{"compound": "Hf on Mo's site beside O on S's site in free-standing monolayer 2H-MoS2", "method": "r2SCAN+rVV10", "remark": "a lower bound, as the guest's own compounds aren't counted; not checked against measurements", "ΔE_f(D⁰) for Mo-rich growth, with hcp Hf and O2 gas as the Hf and O reservoirs [eV]": -3.67, "ΔE_f(D⁰) for S-rich growth, with hcp Hf and O2 gas as the Hf and O reservoirs [eV]": -5.06}
{"compound": "magnesium adatom on a free-standing trigonal-prismatic (2H) MoTe2 monolayer", "method": "HSE06", "remark": "not checked against measurements", "q = 0 formation energy w.r.t. hcp Mg [eV]": 1.39}
{"compound": "Ta_W in free-standing monolayer 2H-WS2 under 2% biaxial compressive strain", "method": "r2SCAN+rVV10", "remark": "depends on the cell's size; a lower bound, as the guest's own compounds aren't counted; not checked against measurements", "E_form of the neutral defect, W-rich, Ta reference: bcc bulk [eV]": -0.38, "E_form of the neutral defect, S-rich, Ta reference: bcc bulk [eV]": -2.89}
{"compound": "complex of two neighboring Cl_Se defects, one in each Se plane, in free-standing single-layer 2H-WSe2", "method": "rev-vdW-DF2", "remark": "not checked against measurements", "neutral defect formation energy referenced to Cl2 gas and solid Se [eV]": 1.44}
{"compound": "substrate-free 1L black phosphorus (phosphorene) with one adsorbed Cr atom", "method": "r2SCAN+rVV10", "remark": "the same atoms are lower as another defect; not checked against measurements", "formation energy of the neutral defect relative to bulk bcc Cr [eV]": 1.93}
{"compound": "adsorbed In adatom on a free-standing pentagonal PdSe2 sheet one layer thick", "method": "rev-vdW-DF2", "remark": "not checked against measurements", "formation energy in the neutral charge state (μ_In from bulk In) [eV]": 0.50}
{"compound": "Pt adsorbed on free-standing monolayer 1T-HfSe2", "method": "r2SCAN+rVV10", "remark": "not checked against measurements", "E_f(q = 0), μ_Pt = μ(fcc Pt) [eV]": 1.38}
{"compound": "free-standing 1T-SnS2 monolayer with In at the S site", "method": "rev-vdW-DF2", "remark": "the same atoms are lower as another defect; not checked against measurements", "neutral formation energy referenced to solid In and α-S [eV]": 1.55}
{"compound": "substitutional Se on the S site in a freestanding pentagonal PdS2 monolayer", "method": "r2SCAN+rVV10", "remark": "not checked against measurements", "neutral formation energy referenced to solid Se and α-S [eV]": 0.12}
{"compound": "K adatom on free-standing monolayer GaSe", "method": "rev-vdW-DF2", "remark": "depends on the cell's size; its spin or shape changed in this method; not checked against measurements", "formation energy of the neutral defect relative to bulk bcc K [eV]": -0.69}
{"compound": "free-standing 1T-ZrS2 monolayer with Co at the Zr site", "method": "rev-vdW-DF2", "remark": "a lower bound, as the guest's own compounds aren't counted; not checked against measurements", "defect formation energy in the neutral charge state, Zr-rich limit, hcp Co reference [eV]": 5.42, "defect formation energy in the neutral charge state, S-rich limit, hcp Co reference [eV]": 0.72}
{"compound": "intralayer Pd interstitial in free-standing monolayer 2H-MoSe2", "method": "rev-vdW-DF2", "remark": "the same atoms are lower as another defect; not checked against measurements", "E_f(q = 0), μ_Pd = μ(fcc Pd) [eV]": 4.69}
{"compound": "free-standing 1T-HfS2 monolayer with In at the S site", "method": "r2SCAN+rVV10", "remark": "depends on the cell's size; a lower bound, as the guest's own compounds aren't counted; not checked against measurements", "E_f(q = 0), Hf-rich, μ_In = μ(solid In) [eV]": 1.57, "E_f(q = 0), S-rich, μ_In = μ(solid In) [eV]": 4.17}
{"compound": "free-standing 1T-ZrSe2 monolayer with Fe at the Zr site", "method": "r2SCAN+rVV10", "remark": "depends on the cell's size; not checked against measurements", "formation energy when neutral (from bcc Fe and hcp Zr) [eV]": 4.79}
{"compound": "Ti on W's site in free-standing monolayer 2H-WTe2", "method": "r2SCAN+rVV10", "remark": "not checked against measurements", "neutral defect formation energy referenced to hcp Ti and bcc W [eV]": -1.31}